Computed values

When rhombohedral Bi (under +4.5% shear between [0001] and [11-20]) is calculated with DFT (PBE) (remark: doubtful: the average over energy may be far from the value at the Fermi level itself, and can even change the other way), the near-Fermi-level density of states (DOS, window half-width ≈ 0.2 eV) is 0.091 states/eV per atom.
We ran revTPSS on PbRu2SrO6 (space group No. 123) (at 2 GPa) and found that its near-Fermi-level density of states (DOS, window half-width ≈ 0.2 eV) is 1.004 states/eV per atom.
When ordered In0.5Ga0.5As0.25Sb0.75 (space group No. 160) is calculated with DFT (PBEsol), the near-Fermi-level density of states (DOS, window half-width ≈ 0.2 eV) is 0.081 states/eV per atom.
When LiPt2 (space group Fd-3m) is calculated with DFT (PBE) (remark: doubtful), the near-Fermi-level density of states (DOS, window half-width ≈ 0.2 eV) is 0.399 states/eV per atom.